Within r2SCAN meta-GGA, Ta substituting for Al at the Σ5 (210)[001] symmetric tilt grain boundary in L12 Al3Sc (substituting on the most compressed Al site, one solute atom per 1.12 nm²) (remark: not checked against measurements) is found to have an E_seg vs. substitutional solute in bulk Al3Sc (E_seg < 0: segregation favored) of -0.50 eV.